monoclinic Cd$_{8}$Se$_{3}$STe$_{4}$ (space group No. 6) was studied in DFT-PBEsol, where its energy of mixing from Cd2SeTe and Cd2STe in the R3m structure equals 0.552 meV/atom.